* NaCuTiF$_6$ (No. 149): r2SCAN meta-GGA CBM effective mass 5.49 m0